Simulation summary

With DFT-LDA, we obtain for Al4 Sc1 Ta1 [F-43m] a density of states within about 0.4 eV of the Fermi level of 0.326 states/eV per atom.